First-principles data

Within MPB, on r²SCAN with the gap of HSE06, In3AlS6 (R3) is found to have a short-wavelength limit of anomalous group-velocity dispersion in a waveguide of 766 nm. AlBS3 (Cmc21) was studied in MPB, on r²SCAN with the gap of HSE06, where its short-wavelength limit of anomalous group-velocity dispersion in a waveguide equals 913 nm. AlSiCN (P3m1, #156) was studied in MPB, on r²SCAN with the gap of HSE06, where its short-wavelength limit of anomalous group-velocity dispersion in a waveguide equals 525 nm. Within MPB, on r²SCAN with the gap of G0W0@r²SCAN, GaAl2BO6 (Pna21) (gap: G0W0) is found to have a short-wavelength limit of anomalous group-velocity dispersion in a waveguide of 472 nm. CuAlGe2N4 (Pc, #7) was studied in MPB, on r²SCAN+rVV10 with the gap of HSE06, where its short-wavelength limit of anomalous group-velocity dispersion in a waveguide equals 670 nm. Within MPB, on r²SCAN+rVV10 with the gap of HSE06, Ca3MgTe4 (Pm-3m, #221) is found to have a short-wavelength limit of anomalous group-velocity dispersion in a waveguide of 1485 nm. Within MPB, on r²SCAN with the gap of HSE06, Hf2TiO6 (I4_1/a, #88) is found to have a short-wavelength limit of anomalous group-velocity dispersion in a waveguide of 536 nm. 4H-SiC was studied in MPB, on r²SCAN+rVV10 with the gap of HSE06, where its short-wavelength limit of anomalous group-velocity dispersion in a waveguide equals 491 nm.